Calculated properties

Ca₂PbSnSe₄ (calcium lead tin selenide) (Cmmm) was studied in r²SCAN, where its electronic permittivity equals 14.39.
Within r²SCAN, SrAuSi (P63/mmc) is found to have a density of 7.06 g/cm³, an energy above competing phases of 24 meV/atom, a cohesive energy of 4.00 eV/atom and a states at Fermi level of 0.57 per eV per atom.
As measured, Al2O3 (R-3c) has a refractive index of 1.765 (sapphire, at 643 nm). Within r2SCAN with independent particles and HSE06's gap, at 589 nm, alpha-alumina is found to have a refractive index at 589 nm of 1.72.
RbFeZnAs₂ (rubidium iron zinc arsenide) (I-4m2) was studied in r²SCAN, where its largest atomic moment equals 3.28 μB, its magnetisation equals 0.00 T and its lead of parallel spins over the best other order equals -392 meV per magnetic atom.
Within HSE, beta-lithium aluminum hydride is found to have a computed band gap of 5.0 eV.
Within r²SCAN, NaLaO2 (Fd-3m) is found to have a volume of 17 Å³/atom.
Within HSE, BaAuHSe (R3m) is found to have a formation energy of -1.0 eV/atom.
Within HSE, LuOAt (C2/m) is found to have a computed least direct gap of 3.25 eV.
Sr₇Mg intermetallic (P4/mmm) was studied in r²SCAN, where its density equals 2.55 g/cm³, its cohesive energy equals 1.78 eV/atom and its states at Fermi level equals 1.52 per eV per atom.
Within r2SCAN+rVV10, CsCl-type thallium bromide is found to have a net magnetic moment of 0.0 μB/atom.
manganese tribromide (P-1) was studied in r2SCAN+rVV10, where its density equals 4.48 g/cm³, its energy above competing phases equals -29 meV/atom and its cohesive energy equals 2.92 eV/atom.
Within PBEsol, from the optical spectrum, Ti₃O₄F₂ (P4/mmm) (wavelength: 633, thickness: 10) is found to have a plasma energy of the free electrons of 4.47 eV.